DFT results

| Compound | System | Functional | Remark | Core-level Mo 3d5/2 binding energy (from the Fermi level, calibrated to one measured line) [eV] | Core-level Mo 3d5/2 binding-energy shift (relative to the substrate's own line) [eV] |
|---|---|---|---|---|---|
| pristine Mo(110) | surface Mo atom (bonded to 10 Mo, and to C of the adsorbate; level with the adsorbate-free surface's top heavy atom; one of 3 alike) beside the adsorbed product of the step AlMe3 → AlMe2* + Me*, adsorbate coverage of 0.89 per nm² | RPBE ΔSCF on r2SCAN+rVV10 geometries | its lab check passed, but had no case like this; the product may have lower forms | 227.71 | -0.19 |